{"compound": "Na2GeN2", "space_group": "I4/mmm", "system": "ε_biax = +1.5% in the (100) plane, all other strains zero", "method": "hybrid DFT (HSE06)", "calculated smallest direct gap [eV]": 1.577, "energy relative to the unstrained cell [meV/atom]": 2.871, "mean in-plane stress, positive in tension [GPa]": 1.783}
{"compound": "Sn2AlTaO6", "space_group": "R-3", "method": "AM05", "mean electron effective mass [electron masses]": 0.54}
{"compound": "Co2HfSi2", "space_group": "I4/mmm", "system": "ε_biax = +1.5% in the (100) plane, all other strains zero", "method": "DFT (r2SCAN)", "lowest optical phonon at the zone centre (negative if imaginary) [cm⁻¹]": 132.4}
{"compound": "ordered Al0.75Ga0.25P0.5As0.5", "space_group": "Amm2", "system": "[100] axis strained uniaxially by +0.8%", "method": "DFT (PBEsol)", "energy relative to the unstrained cell [meV/atom]": 0.496, "uniaxial stress, positive in tension [GPa]": 0.920}